crystal & symmetry & system & theory & remark & result \\
\hline
copper(III) oxide & #43 & - & GGA-PBEsol & - & incompressibility 109 GPa \\
WSi & #198 & using the CrSi cell parameters & LDA & - & calculated band gap Eg 0.00 eV \\
RbHgScF6 & #149 & -2.4% strain applied along the [11-20] axis & r²SCAN & doubtful: two programs disagree under PBEsol & c-axis lattice parameter 5.769 Å \\
Hf3MoSi2 & #65 & - & PET-OMAD-S (machine-learned potential) & - & formation energy per atom -0.51 eV per atom \\